Calculated properties

[DFT-PBEsol] L12-ordered CuAu3 (3 1 1) surface, 4.8 Å slab: density of states within about 0.2 eV of the Fermi level = 0.290 states/eV per atom
[DFT-r2SCAN] PdPtFe3Mn, (110) slab, approximately 8 Å thick, indexed in the ordered unit cell, with Cr on the outermost Mn sites: density of states within about 0.2 eV of the Fermi level = 0.653 states/eV per atom, spin polarisation near the Fermi level = -28.42 %, largest spin moment on one atom = 3.696 μB
[DFT-PBEsol] tetragonal Nb2Ti3 (I4/mmm, #139): density of states within about 0.2 eV of the Fermi level = 1.651 states/eV per atom, shear modulus (Hill average) = 24.84 GPa, Young's modulus (Hill average) = 70.27 GPa, elastic constant C11 = 175.9 GPa, elastic constant C12 = 120.4 GPa, elastic constant C13 = 112.5 GPa; vs observed: Ti0.6Nb0.4 (alloy, Im-3m): Young's modulus 80 GPa
[r2SCAN-L] Sc2TiRh3 (P4/mmm), (101) surface, 11.9 Å film: density of states within about 0.2 eV of the Fermi level = 0.756 states/eV per atom
[DFT-r2SCAN] Ta2VMo3 (P4/mmm), (101) surface, 11.9 Å film: density of states within about 0.2 eV of the Fermi level = 0.868 states/eV per atom
[vdW-DF2] orthorhombic V3SiC (1 1 0) surface (Cmcm, #63), 11.5 Å slab: density of states within about 0.2 eV of the Fermi level = 0.760 states/eV per atom
[rev-vdW-DF2] orthorhombic ordered LaP0.2As0.8 (0 1 0) surface (Immm, #71), 12.2 Å slab: density of states within about 0.2 eV of the Fermi level = 0.052 states/eV per atom
[DFT-r2SCAN] tetragonal Pd2ThGe2 (I4/mmm, #139): density of states within about 0.2 eV of the Fermi level = 0.426 states/eV per atom